First-principles data

When Al(CH3)3* on Al-terminated RuAl(100) precovered with 14.9 Al*/nm² (slab area 1.07 × 10⁻¹⁴ cm² per cell) is calculated with rev-vdW-DF2 (remark: an adsorbed state may be short-lived; the layer is metastable), the nearest-neighbour distance from adsorbate Al to surface Al is 3.04 angstrom and the max. Al-C bond length (adsorbate) is 2.00 angstrom.
When AlClI3 on Al-terminated γ-TiAl(110) is calculated with rev-vdW-DF2 (remark: a bond is so stretched that an adsorbate may be little more than its pieces), the nearest-neighbour distance from adsorbate Al to surface Al is 2.74 angstrom, the shortest Al–Ti bond length between adsorbate and surface is 2.83 angstrom, the shortest Cl–Al bond length between adsorbate and surface is 2.32 angstrom, the shortest Cl–Ti bond length between adsorbate and surface is 2.66 angstrom, the shortest I–Al bond length between adsorbate and surface is 2.80 angstrom and the shortest I–Ti bond length between adsorbate and surface is 3.22 angstrom.
We ran rev-vdW-DF2 on Al(CH3)2I/Al3Ta(110) (Al-terminated) (remark: some starts fell apart, so it may be short-lived) and found that its nearest-neighbour distance from adsorbate Al to surface Al is 2.69 angstrom, its shortest Al–Ta bond length between adsorbate and surface is 2.78 angstrom, its shortest C–Al bond length between adsorbate and surface is 2.14 angstrom, its shortest I–Al bond length between adsorbate and surface is 2.79 angstrom, its max. Al-C bond length (adsorbate) is 2.32 angstrom and its internal Al-I bond length of the adsorbate is 2.80 angstrom.
We ran rev-vdW-DF2 on Al(CH3) adsorbed on Al/Sc-terminated Al3Sc(111) and found that its nearest-neighbour distance from adsorbate Al to surface Al is 2.59 angstrom, its internal Al-C bond length of the adsorbate is 1.97 angstrom and its internal C-H bond length of the adsorbate is 1.10 angstrom.
When Al(CH3CH(CH2)CH3)Cl adsorbed on Al-terminated θ-CuAl2(001) is calculated with rev-vdW-DF2, the nearest-neighbour distance from adsorbate Al to surface Al is 2.61 angstrom, the shortest Cl–Al bond length between adsorbate and surface is 2.38 angstrom, the internal Al-C bond length of the adsorbate is 1.99 angstrom, the max. C-C bond length (adsorbate) is 1.54 angstrom and the internal Al-Cl bond length of the adsorbate is 2.34 angstrom.